We ran DFT (r2SCAN) on DyAl3C3 in P63/mmc and found that its mean atomic volume is 12 Å³ per atom.